Computed values

NaCuMnSe2 (space group Cm), -0.8% biaxial strain in the (001) plane
functional: HSE06
calculated band gap E_g: 1.76 eV

Mg3O8Si2Sn (space group No. 12), +2% biaxial strain in the (100) plane, other dimensions held
functional: HSE06
calculated band gap E_g: 3.26 eV

Cr5Ir (space group No. 123), -1.5% biaxial strain in the (001) plane
functional: OFR2
remark: doubtful
calculated band gap E_g: 0.00 eV

Hf4O11Sr4 (space group No. 38), on the lattice of Sr4Ti4O11
functional: TPSS
calculated band gap E_g: 0.85 eV